DFT results

beta-Si3N4 (P63/m), interstitial Si, charge -1, spin 1/2, about Cs symmetry, nucleus: N with 3 Si at 1.74 to 1.76 Å, 2.89 Å from the atom with the most spin by r2SCAN on HSE06 geometries → ¹⁴N NQCC -2.71 MHz, atomic spin population (Voronoi partitioning) -0.005 electrons
Ga1 N1, Fe_Ga-V_N, charge +3, spin 5/2, about C3v symmetry, nucleus: N with 4 Ga at 1.99 to 2.08 Å and 1 Fe at 2.33 Å, 2.33 Å from the atom with the most spin by r2SCAN on HSE06 geometries → ¹⁴N NQCC 0.97 MHz, atomic spin population (Voronoi partitioning) 0.134 electrons
Al1 N1, H_i defect, charge 0, spin 1/2, about C3v symmetry, nucleus: N with 4 Al at 1.88 to 1.92 Å and 1 H at 2.11 Å, 2.11 Å from the atom with the most spin, mean of 3 alike by r2SCAN on HSE06 geometries (remark: this charge is never the stable one) → ¹⁴N NQCC 0.19 MHz, atomic spin population (Voronoi partitioning) 0.066 electrons